a free-standing (101) film of 6 cation layers cut from tetragonal (P42/nmc) HfO2, indexed on a 3.6 × 3.6 × 5.2 Å cell, with 2 H2O taken up on each face, doped with 2 Y for Hf and 1 O vacancy per 45 Å² cell, dopants in the second cation layer at the face with the lower vacuum level before doping; r²SCAN+rVV10 (remark: not checked against measurements); effective coordination number averaged over Y sites 7.55; average nearest-neighbor bond length of Y 2.333 Å; average Bader effective charge of Y 2.26 e; nearest-neighbor Y–Y distance 3.54 Å; minimum Y–oxygen vacancy separation 3.61 Å; mean per-bond change in bond vector at large distances from the dopants 0.03 Å